Y$_{3}$Sn in Pnma, No. 62
functional: a learned potential, which relaxed it where DFT didn't
MLIP-optimized volume: 30.47 Å^3/atom
MLFF formation energy at the MLFF-optimized geometry: -0.486 eV atom⁻¹
MLIP hull distance at the MLIP-optimized geometry: 109 meV per atom

NiPdP in P4/nmm
functional: the learned potential PET-OMATPES, at its own relaxed structure and not DFT's
MLIP-optimized volume: 12.81 Å^3/atom
MLFF formation energy at the MLFF-optimized geometry: -0.493 eV atom⁻¹
MLIP hull distance at the MLIP-optimized geometry: 10 meV per atom

dialuminum triselenide in Pnma, No. 62
functional: a learned potential, which relaxed it where DFT didn't
MLIP-optimized volume: 24.69 Å^3/atom
MLFF formation energy at the MLFF-optimized geometry: -1.015 eV atom⁻¹
MLIP hull distance at the MLIP-optimized geometry: 47 meV per atom

Sr$_{6}$PbC in Fm-3m, No. 225
functional: the learned potential PET-MAD, at its own relaxed structure and not DFT's
MLIP-optimized volume: 53.91 Å^3/atom
MLFF formation energy at the MLFF-optimized geometry: 0.174 eV atom⁻¹
MLIP hull distance at the MLIP-optimized geometry: 475 meV per atom

KLiN$_{6}$ in C2/m, No. 12
functional: a learned potential, which relaxed it where DFT didn't
MLIP-optimized volume: 14.31 Å^3/atom
MLFF formation energy at the MLFF-optimized geometry: 0.023 eV atom⁻¹
MLIP hull distance at the MLIP-optimized geometry: 121 meV per atom

Na3Co3Al2O9 in C2
functional: the learned potential PET-OMATPES, at its own relaxed structure and not DFT's
MLIP-optimized volume: 10.09 Å^3/atom
MLFF formation energy at the MLFF-optimized geometry: -1.972 eV atom⁻¹
MLIP hull distance at the MLIP-optimized geometry: 119 meV per atom

SrCrTeO6 in P312
functional: a learned potential, which relaxed it where DFT didn't
MLIP-optimized volume: 13.33 Å^3/atom
MLFF formation energy at the MLFF-optimized geometry: -2.045 eV atom⁻¹
MLIP hull distance at the MLIP-optimized geometry: 36 meV per atom

Cu$_{3}$O$_{4}$ in Immm, No. 71
functional: a learned potential, which relaxed it where DFT didn't
MLIP-optimized volume: 10.57 Å^3/atom
MLFF formation energy at the MLFF-optimized geometry: -0.538 eV atom⁻¹
MLIP hull distance at the MLIP-optimized geometry: 125 meV per atom